Calculated properties

Cu5ZnP (P4/mmm, no. 123) | r²SCAN | mean Bader charge (Cu): 0.09 e | mean Bader charge (Zn): 0.19 e | mean Bader charge (P): -0.61 e
La4Bi2SbTe (P2/m) | r²SCAN+rVV10 | formation energy: -1.52 eV/atom
Na2HoWO4(PO4) (Ibca) | r²SCAN | electrons per atom (filled shells, O 2p): 4.9 | band centre from the valence band top (filled shells, O 2p): -1.88 eV
ThRu2Ge2 (I4/mmm, no. 139) | r²SCAN | bulk modulus: 163 GPa
Na6H5F (C2/m) | r²SCAN + spin-orbit coupling | valence spin splitting: 0.00 meV | valence spin splitting coefficient α: 0.00 eV Å | conduction spin splitting: 0.00 meV | conduction spin splitting coefficient α: 0.00 eV Å
Zr3I2Br4 (P3m1, no. 156) | r²SCAN+rVV10 | hole mass (in the ab plane): 0.45 m_e
KIn4 (I4/mmm, no. 139) | r²SCAN | reflectance (450 nm): 55 % | reflectance (550 nm): 64 % | reflectance (633 nm): 60 % | reflectance (650 nm): 60 %
Nb6FeAl2 (P-62m, no. 189) | r²SCAN | colour CIELAB (L*): 80 | colour CIELAB (a*): 0.00 | colour CIELAB (b*): 1 | colour CIELAB (C*): 1